When PtIr2Cu3 (P-6m2) (+0.75% biaxial strain in the (0001) plane) is calculated with GGA-PBEsol, the V/N is 13 Å³ per atom.
We ran GGA-PBEsol on NaCaAs (F-43m) and found that its V/N is 27 Å³ per atom.
We ran optB88-vdW on CeNI (P4/nmm) and found that its V/N is 25 Å³ per atom.
We ran HISS on HfV3S3Se5 (P3m1) and found that its magnetic moment per atom is 0.3 Bohr magnetons per atom.
When TiHfAu (P-3m1) (same cell size and shape as TiNbAu) is calculated with LDA, the density of electronic states g(E) within roughly 0.2 eV on either side of the Fermi level is 1.005 states/eV per atom.
We ran WC on SbSO3F (P21/m) and found that its V/N is 17 Å³ per atom.
When Zr3Ta6B2C (C2/m) is calculated with PET-MAD-S 1.6 (machine-learned potential), the highest Gamma-point phonon wavenumber of the calculated cell is 730.6 cm^-1 and the formation energy referenced to the Cmmm phases of ZrTa2C and ZrTa2B is -5.998 meV/atom.
When CdZn2Te3 (P3m1) is calculated with r²SCAN (remark: without LO-TO splitting), the maximum zone-center phonon frequency (no LO-TO splitting) is 194 cm^-1.
When MgCuZn2Se4 (I-42m) is calculated with PET-OMAD-S (machine-learned potential), the wavenumber of the lowest-lying optical phonon at the Brillouin zone centre (negative if imaginary) is 73.77 cm^-1.
We ran OFR2 on Ti3MoIr2 (Cmmm) and found that its V/N is 15 Å³ per atom.
We ran r²SCAN+D3(BJ) on Sb2As2TeSe5 (Cm) and found that its theoretical bandgap is 0.4 eV.
When ZrZnGe2 (P4/nmm) is calculated with SevenNet-l3i5 (machine-learned potential), the formation energy is -0.5 eV atom⁻¹.